DFT (LDA) run on Hf3Pt (P63/mmc) finished: density of states within about 0.2 eV of the Fermi energy = 0.989 states/eV per atom